Computed values

[r2SCAN] amorphous InGaZnO4 (a-InGaZnO4), O atom (neighbours Ga at 1.82 Å (which has 4 O), Zn at 2.01 Å (4 O), In at 2.06 Å (4 O); 2.95 Å from the defect) at an O vacancy (charge +1; the missing O was bonded to 3 In and 1 Ga; nearest metals In at 2.1 Å, In at 2.2 Å, In at 2.3 Å, Ga at 2.3 Å and Ga at 3.3 Å) (remark: not checked against measurements; a learned potential made the glass; it may ionize in a larger cell; this form is never the stable one in HSE06): contact hyperfine parameter for O-17 = -34.0 MHz, principal ¹⁷O hyperfine coupling constant of smallest magnitude = -25.9 MHz, principal ¹⁷O hyperfine coupling constant of intermediate magnitude = -26.1 MHz, ¹⁷O hyperfine coupling Azz (largest-magnitude principal value) = -49.9 MHz
[HSE06 on r2SCAN geometries] a-InGaZnO (In:Ga:Zn = 2:1:1), O atom (neighbours Zn at 2.02 Å (which has 4 O), In at 2.08 Å (4 O), In at 2.11 Å (4 O), In at 2.25 Å (6 O); 2.39 Å from the defect) at an O vacancy (charge +1; the missing O was bonded to 3 In and 1 Zn; nearest metals In at 1.4 Å, In at 2.5 Å, In at 2.6 Å, Zn at 2.6 Å and Zn at 3.6 Å) (remark: not checked against measurements; a learned potential made the glass; it may ionize in a larger cell; this form is never the stable one in HSE06): contact hyperfine parameter for O-17 = -106 MHz, principal ¹⁷O hyperfine coupling constant of smallest magnitude = -95.0 MHz, principal ¹⁷O hyperfine coupling constant of intermediate magnitude = -96.0 MHz, ¹⁷O hyperfine coupling Azz (largest-magnitude principal value) = -128 MHz
[r2SCAN] amorphous In-Ga-Zn oxide (In:Ga:Zn = 1:3:6), O atom (neighbours Ga at 1.85 Å (which has 3 O), Ga at 1.85 Å (4 O), Zn at 2.05 Å (4 O); 2.96 Å from the defect) at an O vacancy (charge +1; the missing O was bonded to 2 Ga and 2 Zn; nearest metals Ga at 1.8 Å, Zn at 1.9 Å, Ga at 2.4 Å, Zn at 2.4 Å and Ga at 3.5 Å) (remark: not checked against measurements; a learned potential made the glass; this form is never the stable one in HSE06): contact hyperfine parameter for O-17 = -54.9 MHz, principal ¹⁷O hyperfine coupling constant of smallest magnitude = -42.8 MHz, principal ¹⁷O hyperfine coupling constant of intermediate magnitude = -43.4 MHz, ¹⁷O hyperfine coupling Azz (largest-magnitude principal value) = -78.4 MHz
[LAK on r2SCAN geometries] amorphous Ga-Zn oxide (Ga:Zn = 1:1), O atom (neighbours Ga at 1.85 Å (which has 4 O), Zn at 1.87 Å (4 O), Zn at 1.94 Å (4 O); 2.51 Å from the defect) at interstitial H (charge 0; as H on metal; nearest metals Zn at 1.8 Å, Zn at 1.9 Å, Zn at 3.0 Å, Ga at 3.2 Å and Zn at 3.3 Å) (remark: a learned potential made the glass; the structure isn't a minimum in HSE06; this form is never the stable one in HSE06): contact hyperfine parameter for O-17 = -32.8 MHz, principal ¹⁷O hyperfine coupling constant of smallest magnitude = -13.4 MHz, principal ¹⁷O hyperfine coupling constant of intermediate magnitude = -13.7 MHz, ¹⁷O hyperfine coupling Azz (largest-magnitude principal value) = -71.3 MHz